DFT results

compound & case & functional & remark & C_Q (e²qQ/h) of ¹¹⁵In [MHz] & EFG asymmetry parameter η \\
\hline
amorphous InGaZnO4 of low density (5.53 g/cm³) & In atom (bonded to 5 O; 3.95 Å from the defect) at an O vacancy (charge +2; the missing O was bonded to 1 In, 1 Ga and 1 Zn; nearest metals Ga at 1.8 Å, Zn at 1.8 Å, In at 2.2 Å, Zn at 2.8 Å and Zn at 3.3 Å) & r²SCAN & such values missed their lab check, which had only other elements; a learned potential made the glass; the sign means little, as η is near 1 & 267 & 0.97 \\